Formula; Case; Theory; Remark; IAO partial charge on Ge in the ground state [e]
GeO2 on (001)-oriented Ge; "Ge atom (bonded to 2 O at 1.76 to 1.98 Å and 2 Ge at 2.42 to 2.45 Å; 2.4 Å from the defect's centre; 1.0 Å into the Ge from the interface) at interstitial H (charge +1; 1.0 Å into the amorphous GeO2 from the interface) in a stack"; DFT-HSE06; one small model of the interface; 0.83